Calculated properties

According to HSE06 on r2SCAN geometries, a Ga atom (bonded to 4 O; 2.96 Å from the defect) at an O vacancy (charge +2; the missing O was bonded to 3 Ga; nearest metals Ga at 1.9 Å, Ga at 2.2 Å, Ga at 2.9 Å, Ga at 3.0 Å and Ga at 3.2 Å) in amorphous-phase Ga2O3 (remark: such values missed their lab check; a learned potential made the glass; includes a lasting rearrangement of the glass) has a ⁷¹Ga QCC (C_Q) of 19.7 MHz.

At the DFT (r2SCAN) level, a Ga atom (bonded to 4 O; 3.79 Å from the defect) at an O vacancy holding one H (charge -1; as H on metal; the missing O was bonded to 1 In and 2 Ga; nearest metals Ga at 1.6 Å, In at 1.7 Å, Ga at 2.2 Å, Ga at 3.3 Å and In at 3.4 Å) in amorphous In-Ga oxide (In:Ga = 1:5) (remark: such values missed their lab check; a learned potential made the glass; metals trap two of the electrons, and in HSE06 such forms are almost never as stable as charge +1; includes a lasting rearrangement of the glass) shows a ⁷¹Ga QCC (C_Q) of -14.8 MHz and an EFG asymmetry parameter η of 0.28.